DFT results

amorphous indium gallium zinc oxide with an atomic ratio of In:Ga:Zn = 3:2:1, O atom (bonded to 3 In and 1 Ga; 2.75 Å from the defect) at an O vacancy holding two H (charge +2; as one H on metal and a hydroxyl; the missing O was bonded to 3 In and 1 Ga; nearest metals In at 2.1 Å, In at 2.2 Å, Ga at 2.4 Å, In at 2.4 Å and Ga at 3.7 Å) by HSE06 on r²SCAN geometries (remark: such values missed their lab check; a learned potential made the glass) -> NQCC C_Q for ¹⁷O -1.61 MHz
amorphous In-Ga-O with In:Ga = 2:1, O atom (bonded to 2 In and 1 Ga at 1.87 to 2.19 Å), melt-quench model no. 5, without defects by LAK on r²SCAN geometries (remark: such values missed their lab check; a learned potential made the glass) -> NQCC C_Q for ¹⁷O 4.18 MHz
amorphous indium gallium zinc oxide with an atomic ratio of In:Ga:Zn = 2:3:1, O atom (bonded to 2 In and 1 Ga; 3.17 Å from the defect) at interstitial H (charge -1; as H on metal; nearest metals Ga at 1.9 Å, Ga at 2.0 Å, In at 2.0 Å, Zn at 2.6 Å and In at 3.3 Å) by LAK on r²SCAN geometries (remark: such values missed their lab check; a learned potential made the glass; usually not the lowest form at this charge) -> NQCC C_Q for ¹⁷O 4.92 MHz
amorphous In-Zn-O with In:Zn = 2:1, O atom (bonded to 3 In; 3.64 Å from the defect) at an O vacancy with one H 2.5 Å away (charge -1; as H on metal; the missing O was bonded to 4 In; the metals nearest to the vacant site are In at 1.6 Å, In at 1.9 Å, In at 2.4 Å, In at 2.6 Å and Zn at 3.6 Å) by r²SCAN (remark: such values missed their lab check; a learned potential made the glass; it may ionize in a larger cell; metals trap two of the electrons, and in HSE06 such forms are almost never as stable as charge +1) -> NQCC C_Q for ¹⁷O 5.51 MHz, EFG asymmetry parameter η 0.39
amorphous Ga-Zn-O with Ga:Zn = 1:2, O atom (bonded to 1 Ga and 3 Zn; 3.95 Å from the defect) at interstitial H (charge +1; as a hydroxyl; nearest metals Zn at 2.2 Å, Ga at 2.5 Å, Zn at 2.5 Å, Zn at 2.9 Å and Ga at 3.0 Å) by HSE06 on r²SCAN geometries (remark: such values missed their lab check; a learned potential made the glass) -> NQCC C_Q for ¹⁷O -3.72 MHz
amorphous Ga-Zn-O with Ga:Zn = 5:1, O atom (neighbours Ga at 1.82 Å (which has 4 O), Ga at 1.89 Å (5 O), Zn at 2.02 Å (4 O); 2.53 Å from the defect) at an O vacancy holding one H (charge +1; as H on metal; the missing O was bonded to 2 Ga and 1 Zn; nearest metals Ga at 1.8 Å, Ga at 2.2 Å, Zn at 2.4 Å, Ga at 2.9 Å and Ga at 3.1 Å) by HSE06 on r²SCAN geometries (remark: such values missed their lab check; a learned potential made the glass) -> NQCC C_Q for ¹⁷O 5.12 MHz, EFG asymmetry parameter η 0.70
amorphous In-Zn-O with In:Zn = 1:5, O atom (bonded to 1 In and 3 Zn at 1.99 to 2.12 Å), melt-quench model no. 3, without defects by LAK on r²SCAN geometries (remark: such values missed their lab check; a learned potential made the glass) -> NQCC C_Q for ¹⁷O 2.11 MHz
amorphous In-Ga-Zn oxide (In:Ga:Zn = 2:1:3), O atom (bonded to 1 In and 2 Zn; 3.63 Å from the defect) at an O vacancy holding one H (charge +1; as H on metal; the missing O was bonded to 4 In; nearest metals In at 2.1 Å, In at 2.2 Å, In at 2.4 Å, In at 2.7 Å and Zn at 3.0 Å) by r²SCAN (remark: such values missed their lab check; a learned potential made the glass) -> NQCC C_Q for ¹⁷O 5.32 MHz, EFG asymmetry parameter η 0.83
amorphous In-Ga-Zn oxide (In:Ga:Zn = 1:3:2), O atom (bonded to 1 In, 1 Ga and 2 Zn; 3.08 Å from the defect) at an O vacancy (charge +2; the missing O was bonded to 2 In and 1 Ga; nearest metals In at 2.2 Å, Ga at 2.8 Å, In at 3.0 Å, Zn at 3.2 Å and Ga at 3.3 Å) by HSE06 on r²SCAN geometries (remark: such values missed their lab check; a learned potential made the glass) -> NQCC C_Q for ¹⁷O 3.66 MHz
amorphous indium gallium zinc oxide with an atomic ratio of In:Ga:Zn = 3:1:2, O atom (bonded to 1 In, 1 Ga and 1 Zn; to 1 Ga and 2 Zn without the defect; 2.56 Å from the defect) at an O vacancy holding two H (charge 0; as two H on metals; the missing O was bonded to 2 In, 1 Ga and 1 Zn; nearest metals In at 2.0 Å, In at 2.2 Å, Ga at 2.3 Å, Zn at 2.8 Å and Ga at 3.3 Å) by r²SCAN (remark: such values missed their lab check; a learned potential made the glass; includes a lasting rearrangement of the glass) -> NQCC C_Q for ¹⁷O 4.49 MHz, EFG asymmetry parameter η 0.71
amorphous In-Zn-O with In:Zn = 1:2, O atom (bonded to 3 In; to 2 In and 1 Zn without the defect; 3.83 Å from the defect) at interstitial H (charge -1; as a hydroxyl; nearest metals Zn at 2.4 Å, Zn at 2.4 Å, In at 2.6 Å, In at 2.7 Å and Zn at 2.7 Å) by r²SCAN (remark: such values missed their lab check; a learned potential made the glass; it may ionize in a larger cell; metals trap two of the electrons, and in HSE06 such forms are almost never as stable as charge +1; includes a lasting rearrangement of the glass) -> NQCC C_Q for ¹⁷O -5.89 MHz, EFG asymmetry parameter η 0.86
amorphous In-Ga-Zn oxide (In:Ga:Zn = 5:1:3), O atom (bonded to 3 In and 1 Zn; 2.80 Å from the defect) at an O vacancy holding one H (charge -1; as H on metal; the missing O was bonded to 3 In and 1 Zn; nearest metals In at 2.0 Å, In at 2.0 Å, Zn at 2.3 Å, In at 2.5 Å and In at 3.7 Å) by LAK on r²SCAN geometries (remark: such values missed their lab check; a learned potential made the glass; it may ionize in a larger cell; metals trap two of the electrons, and in HSE06 such forms are almost never as stable as charge +1) -> NQCC C_Q for ¹⁷O 2.80 MHz
amorphous In-Zn oxide (In:Zn = 1:3), O atom (bonded to 2 In and 2 Zn; to 1 In and 3 Zn without the defect; 2.84 Å from the defect) at interstitial H (charge -1; as a hydroxyl; nearest metals Zn at 2.5 Å, Zn at 2.6 Å, Zn at 2.7 Å, Zn at 2.7 Å and Zn at 2.8 Å) by r²SCAN (remark: such values missed their lab check; a learned potential made the glass; it may ionize in a larger cell; metals trap two of the electrons, and in HSE06 such forms are almost never as stable as charge +1; includes a lasting rearrangement of the glass) -> NQCC C_Q for ¹⁷O -0.63 MHz, EFG asymmetry parameter η 0.32
amorphous Ga-Zn oxide (Ga:Zn = 2:1), O atom (bonded to 2 Ga and 1 Zn; 2.86 Å from the defect) at interstitial H (charge -1; as H on metal; nearest metals Ga at 1.5 Å, Ga at 2.6 Å, Ga at 2.8 Å, Ga at 3.1 Å and Zn at 3.1 Å) by r²SCAN (remark: such values missed their lab check; a learned potential made the glass; usually not the lowest form at this charge; includes a lasting rearrangement of the glass) -> NQCC C_Q for ¹⁷O 4.78 MHz, EFG asymmetry parameter η 0.76
amorphous In-Ga-Zn oxide (In:Ga:Zn = 4:1:1), O atom (bonded to 3 In; 3.95 Å from the defect) at interstitial H (charge -1; as H on metal; nearest metals Zn at 1.7 Å, In at 1.8 Å, Ga at 2.8 Å, In at 3.3 Å and In at 3.4 Å) by LAK on r²SCAN geometries (remark: such values missed their lab check; a learned potential made the glass; usually not the lowest form at this charge) -> NQCC C_Q for ¹⁷O 5.48 MHz
amorphous indium gallium zinc oxide with an atomic ratio of In:Ga:Zn = 5:1:6, O atom (bonded to 2 In and 2 Zn; 3.06 Å from the defect) at interstitial H (charge -1; as a hydroxyl; nearest metals Zn at 2.3 Å, Zn at 2.6 Å, In at 2.7 Å, In at 2.9 Å and In at 2.9 Å) by r²SCAN (remark: such values missed their lab check; a learned potential made the glass; it may ionize in a larger cell; metals trap two of the electrons, and in HSE06 such forms are almost never as stable as charge +1; includes a lasting rearrangement of the glass) -> NQCC C_Q for ¹⁷O 4.39 MHz, EFG asymmetry parameter η 0.24